Calculations on monoclinic LaBi3Fe4O12 in Pm with r2SCAN yield a lattice parameter a of 5.466 Å, a cell parameter along the b axis of 7.854 Å and a lattice constant c of 5.665 Å.

With r²SCAN+SOC, we obtain for monoclinic Y2CuAl3 (010) in Cm (4.4 Å film) a γ_surf of 1.4 J m⁻².

With PBEsol, we obtain for orthorhombic Ba2AuAs in Immm a Hill-averaged shear modulus GH of 23.73 GPa, a Hill Young's modulus EH of 59.79 GPa, a Hill-averaged Poisson ratio of 0.260, a speed of sound (longitudinal, polycrystalline) of 3.114 km/s, a transverse elastic wave velocity in the polycrystal of 1.774 km/s and a θD from elastic constants of 188.7 K.

Calculations on substitutional P on the N site (site 1 of 3) in a sheet of copper(II) tetracyanoborate (1 in 8) with HSE06 (remark: doubtful) yield an ionization potential of 7.6 eV.

With PBEsol, we obtain for the (11-20) surface of Cd2Hg3S2Te3 in R3m (8.8 Å film) a γ_surf of 0.2 J m⁻².

Calculations on monoclinic Hf2Pt3S7Se3 in Cm with PET-OMat-S+D3(BJ) (machine-learned potential) yield a K0 of 40 GPa.

With PBEsol+D3, we obtain for trigonal RbMgSbBr6 (11-20) in P312 (14.1 Å film) an electron affinity (EA) of 3.8 eV.

With AM05, we obtain for orthorhombic Hf2Ta4Si3Ge in Amm2 a DOS near EF (about ±0.4 eV) of 0.309 states/eV per atom.